DFT results

| Compound | Space group | System | Method | Remark | Result |
|---|---|---|---|---|---|
| Cs2GeCl5Br | I4mm, tetragonal | +1.5% uniaxial strain along [001] | DFT (PBEsol) | - | average electron effective mass 0.55 m0 |
| K2Cd2STeSe | Cm | - | DFT (PBEsol) | - | atomic volume 30.9 Å3/atom |
| CsCrSO6 | P312 | spins parallel | M11 | - | magnetic moment per atom 0.11 Bohr magnetons per atom |
| ZrPdCoSi2 | C2, monoclinic | - | PET-OMat-S (machine-learned potential) | - | bulk elastic modulus 163 GPa |
| Nb4In3 | I4/mmm | - | r2SCAN meta-GGA | - | atomic volume 19.9 Å3/atom |
| C4H12F4O2S2Sn2 | P-1, triclinic | - | HSE06+D3(BJ) | - | calculated smallest valence-to-conduction band gap at the same k-point 5.487 eV |
| YAlPAs | Cm | on the lattice of SbAlPAs | DFT (PBEsol) | - | photon energy at which the absorption coefficient reaches 10 μm⁻¹ 1.305 eV; reflectivity R(λ = 589 nm) 43.65 %; 589 nm refractive index 4.274; extinction coefficient at 589 nm 1.588; 193 nm refractive index 1.256; extinction coefficient at 193 nm 2.298 |
| CdHgSTe | R3m, rhombohedral | +2% biaxial strain in the (0001) plane, other dimensions held | rev-vdW-DF2 | without LO-TO splitting | highest-frequency Γ mode without LO–TO splitting 237 cm^-1 |
| MoTiSi6C8 | R3m, rhombohedral | at 15 GPa | PET-OMat-S (machine-learned potential) | - | atomic volume 10.4 Å3/atom |
| In2Cu2PtCoZr2 | P-4m2, tetragonal | - | r2SCAN meta-GGA | - | isotropic aggregate V_S 2.275 km/s; elastic-constant Debye temperature T_D 297.3 K |
| SnBr2O3S2 | P3_121, trigonal | - | r2SCAN+D3(BJ) | - | formation energy -0.80 eV per atom |
| C6H4ClN3 | P-1, triclinic | at 1.5 GPa | HSE06+D3(BJ) | - | calculated smallest valence-to-conduction band gap at the same k-point 3.682 eV |